We ran r2SCAN+rVV10 on H2 adsorbed on a full inhibitor layer of butylphosphonic acid (bound by BuPO3H2 + OH* → PC4H10O3* + H2O; 0.7 per nm²) on methylated a-SiO$_{2}$ (SiOCH model) with 2.8 Si-CH$_{3}$ and 1.4 OH per nm² (simulation cell cross-section 1.45 nm²) (remark: this method missed its lab check on layers' densities and losses; one patch of a glass that a learned potential made; the slab may have a lower form) and found that its non-dissociative adsorption energy (negative if bound) is -0.09 eV.